Calculated properties

| compound | space group | case | method | remark | surface energy [J/m^2] |
|---|---|---|---|---|---|
| (112)-oriented D022-TiGa₃ surface | - | - | r²SCAN | - | 1.34 |
| (111)-oriented Cs₂SnI₆ surface | Fm-3m, no. 225 | - | r2SCAN+rVV10 | - | 0.14 |
| (221)-oriented SrZn₁₂ surface | Fm-3c, no. 226 | - | r²SCAN | - | 1.15 |
| (11-1)-oriented TaWFeCoGeSi surface | P1, no. 1 | NSP calculation | r²SCAN | may be polar | 2.70 |
| SnWO4 | P213 | (201) surface | r2SCAN+U+rVV10 | - | 0.41 |
| (10-10)-oriented FeGa surface | P6/mmm, no. 191 | - | r²SCAN | - | 1.67 |
| Ni2In2Sn | P3m1 | (11-20) surface, no spin | r²SCAN | - | 0.83 |
| (001)-oriented Mg₁₃Zn₇Sb₄O₂₈F₄ surface | I-42m, no. 121 | - | r²SCAN | - | 1.11 |
| Ni2Al5Se2 | R-3m | (0001) surface, no spin | r²SCAN | - | 0.03 |
| (001)-oriented beta-CdP₂ surface | - | - | r²SCAN | - | 0.49 |
| K2NiF4-type Ca2GeO4 | I4/mmm | (110) surface | r2SCAN+rVV10 | - | 1.29 |
| (20-21)-oriented CaSe surface | P6₃/mmc, no. 194 | - | r²SCAN | - | 0.72 |